DFT results

r2SCAN+rVV10 predicts that TlNdTe4 [P4/nbm] (face: (0 0 1)) has a share of the equilibrium shape on {001} of 42 %.